r²SCAN+SOC predicts that a neutral In vacancy defect (VIn) in hexagonal InTi5 [P-62m] (supercell size: 36 atoms, chemical potential limit: In-rich) (remark: doubtful: it includes the strain energy of another functional's geometry) has a formation energy of 3.47 eV.
LDA predicts that a neutral As vacancy defect (VAs) (site 4 of 4) in triclinic AlAs4In5Sb2 [P1] (relative to the pure elements, supercell of 24 atoms) (remark: doubtful: it includes the strain energy of another functional's geometry) has a formation energy of 2.77 eV.
HSE06 gives a neutral Rh vacancy defect (VRh) (site 1 of 2) in tetragonal AuRh3Y4 [P4/mmm] (relative to the pure elements, supercell of 32 atoms) (remark: doubtful: it includes the strain energy of another functional's geometry) a formation energy of 2.19 eV.
BEEF-vdW predicts that a neutral Al vacancy defect (VAl) (site 2 of 5) in rhombohedral Al5CuNi2 [R3m] (relative to the pure elements, supercell of 32 atoms) (remark: doubtful: it includes the strain energy of another functional's geometry) has a formation energy of 0.80 eV.
HSE06 predicts that a neutral Pt-on-Si antisite in PtGaSi [P4/nmm] (24-atom cell, from the pure elements) (remark: doubtful: it includes the strain energy of another functional's geometry) has a formation energy of 0.91 eV.
HSE06 gives a neutral Zr vacancy defect (VZr) in hexagonal Ge3Ta2Zr3 [P63/mcm] (relative to the pure elements, supercell of 32 atoms) (remark: doubtful: it includes the strain energy of another functional's geometry) a formation energy of 3.30 eV.
rVV10 predicts that a neutral S vacancy defect (VS) (site 4 of 4) in monoclinic Pb3S4Sn [Pm] (relative to the pure elements, supercell of 32 atoms) has a formation energy of 2.22 eV.
HSE06+D3(BJ) gives neutral interstitial Ga (Ga(i)) in rhombohedral Ga3InS4 [R3m] (relative to the pure elements, supercell of 32 atoms) (remark: doubtful: it includes the strain energy of another functional's geometry) a formation energy of 2.14 eV.
r²SCAN gives a neutral Al vacancy (11-fold site) in RhAl6Ge2 [P31m] (54-atom cell, from the pure elements) (remark: doubtful) a formation energy of 0.32 eV.
HSE06 predicts that a neutral Al-on-Ga antisite (AlGa) (site 5 of 5) in monoclinic AlAs3Ga5Sb3 [Pm] (relative to the pure elements, supercell of 24 atoms) (remark: doubtful: it includes the strain energy of another functional's geometry) has a formation energy of -0.20 eV.
LDA predicts that a neutral Fe vacancy defect (VFe) in cubic Al2Fe [Fd-3m] (supercell size: 24 atoms, chemical potential limit: Al-rich) (remark: doubtful: it includes the strain energy of another functional's geometry) has a formation energy of 0.72 eV.
HSE06 gives neutral interstitial Cu (Cu(i)) in tetragonal AuC2Rb [P4/mmm] (relative to the pure elements, supercell of 32 atoms) (remark: doubtful: it includes the strain energy of another functional's geometry) a formation energy of 1.68 eV.
MACE-MPA-0 (machine-learned potential) gives a neutral Ca vacancy defect (VCa) in tetragonal AgCaSr [I4mm] (relative to the pure elements, supercell of 27 atoms) a formation energy of 0.88 eV.
r²SCAN predicts that a neutral Ge vacancy defect (VGe) (4-fold site) in tetragonal AlCa2Ge3Zn4 [P-4m2] (relative to the pure elements, supercell of 40 atoms) has a formation energy of 1.23 eV.
r²SCAN predicts that neutral interstitial P (P(i)) in monoclinic Al3As3InP [Pm] (relative to the pure elements, supercell of 32 atoms) has a formation energy of 3.16 eV.
HSE06 gives a neutral In-on-Zn antisite in Au2Zn2In [P4/mbm] (30-atom cell, from the pure elements) (remark: doubtful: it includes the strain energy of another functional's geometry) a formation energy of 0.44 eV.
HSE06 gives a neutral Ge vacancy defect (VGe) in rhombohedral GeInSbTe4 [R3m] (relative to the pure elements, supercell of 28 atoms) (remark: doubtful: it includes the strain energy of another functional's geometry) a formation energy of 0.76 eV.
HSE06 gives a neutral V vacancy in V2Al [I4/mmm] (27-atom cell, Al-rich) (remark: doubtful: it includes the strain energy of another functional's geometry) a formation energy of 1.96 eV.
PBEsol gives a neutral Ti-on-In antisite (TiIn) in cubic InTi3 [Pm-3m] (supercell size: 32 atoms, chemical potential limit: In-rich) a formation energy of 1.13 eV.
PET-OMat-S (machine-learned potential) predicts that a neutral Zn vacancy defect (VZn) (site 3 of 4) in rhombohedral CdMg2O7Zn4 [R3m] (relative to the pure elements, supercell of 42 atoms) has a formation energy of 5.36 eV.
r²SCAN predicts that a neutral Nb-on-Ge antisite (next to 8 Nb and 2 Ta) in TaNb4Ge3 [C2/c] (32-atom cell, from the pure elements) has a formation energy of 2.36 eV.
SCAN predicts that a neutral Cu vacancy defect (VCu) (site 3 of 3) in trigonal Al6Cu3Ru [P3m1] (relative to the pure elements, supercell of 30 atoms) (remark: doubtful: it includes the strain energy of another functional's geometry) has a formation energy of 1.66 eV.
PBEsol predicts that neutral interstitial Y (Y(i)) in cubic In3N4Y [Pm-3m] (relative to the pure elements, supercell of 32 atoms) (remark: doubtful) has a formation energy of 2.81 eV.
PET-OMAD-S (machine-learned potential) gives a neutral S vacancy defect (VS) (next to 4 Mo) in Chevrel-phase Mo6S8Y [R-3] (relative to the pure elements, supercell of 30 atoms) a formation energy of 3.54 eV.
PBEsol predicts that a neutral In vacancy defect (VIn) in cubic BaInPt4 [F-43m] (relative to the pure elements, supercell of 24 atoms) has a formation energy of 1.09 eV.
BEEF-vdW predicts that a neutral Mo vacancy defect (VMo) in trigonal MgMo2N4Zn [P-3m1] (relative to the pure elements, supercell of 32 atoms) has a formation energy of 6.04 eV.
PBEsol predicts that a neutral La vacancy defect (VLa) in tetragonal La6S8Y [I4/mmm] (relative to the pure elements, supercell of 30 atoms) (remark: doubtful) has a formation energy of 3.09 eV.
r²SCAN+SOC predicts that a neutral P vacancy defect (VP) (site 1 of 2) in tetragonal P3SeY4 [I4/mmm] (relative to the pure elements, supercell of 32 atoms) has a formation energy of 4.24 eV.
PBEsol gives a neutral Hf vacancy (next to 2 Hf and 7 Ir) in Hf4Ir3Cu [Pmm2] (32-atom cell, from the pure elements) a formation energy of 4.22 eV.
r²SCAN gives a neutral S-on-Ge antisite (SGe) in rhombohedral Ge3PS4Y8 [R-3m] (relative to the pure elements, supercell of 32 atoms) a formation energy of -2.65 eV.
HSE06 gives neutral interstitial He (He(i)) in tetragonal Ir2VW [P4/mmm] (relative to the pure elements, supercell of 32 atoms) (remark: doubtful: it includes the strain energy of another functional's geometry) a formation energy of 4.95 eV.
PBEsol predicts that a neutral Zn vacancy defect (VZn) in tetragonal Nb2Rh3Zn [P4/mmm] (relative to the pure elements, supercell of 24 atoms) has a formation energy of 2.36 eV.